DFT results

crystal, space group, case, method, remark, result
sinoite (Si2N2O), -, "manganese dopant on a silicon site, charge -2, spin 5/2, about C1 symmetry, nucleus: N with 2 Si at 1.64 Å and 1 Mn at 2.02 Å, 2.02 Å from the atom with the most spin", DD-PBE0 on HSE06 geometries, -, ¹⁴N Fermi contact hyperfine constant 1.30 MHz; ¹⁴N anisotropic hyperfine constant b (A∥ = a + 2b) 0.43 MHz; ¹⁴N nuclear quadrupole coupling constant 1.33 MHz; integrated spin magnetization in the atom's Voronoi volume 0.067 electrons
A-La2O3, -, "nitrogen dopant on an oxygen site adjacent to a nitrogen dopant on an oxygen site, charge +2, spin 1, on the O site with 6 La at a mean 2.73 Å and the O site with 4 La at a mean 2.39 Å, about Cs symmetry, nucleus: N with 1 N at 1.26 Å and 6 La at 2.69 to 3.08 Å, part of the defect and with the most spin", r²SCAN on HSE06 geometries, in a test radical the isotropic part was over 25% off the all-electron value, ¹⁴N Fermi contact hyperfine constant 17.5 MHz; ¹⁴N anisotropic hyperfine constant b (A∥ = a + 2b) -10.5 MHz
wurtzite AlN, P6_3mc, "magnesium dopant on an aluminum site adjacent to a zinc dopant on an aluminum site, charge +1, spin 3/2, about C1 symmetry, nucleus: N with 3 Al at 1.89 to 1.92 Å and 1 Zn at 2.07 Å, 6.12 Å from the atom with the most spin", r²SCAN on HSE06 geometries, the ground state is unsure; in a test radical the isotropic part was over 25% off the all-electron value, ¹⁴N Fermi contact hyperfine constant 8.51 MHz; ¹⁴N anisotropic hyperfine constant b (A∥ = a + 2b) 6.75 MHz
wurtzite GaN, P6_3mc, "scandium dopant on a gallium site adjacent to the nitrogen self-interstitial, charge 0, spin 1/2, about C1 symmetry, nucleus: N with 1 N at 1.34 Å, 1 Ga at 1.84 Å and 1 Sc at 2.01 Å, part of the defect and with the most spin", r²SCAN on HSE06 geometries, in a test radical the isotropic part was over 25% off the all-electron value, ¹⁴N Fermi contact hyperfine constant 41.6 MHz; ¹⁴N anisotropic hyperfine constant b (A∥ = a + 2b) 31.4 MHz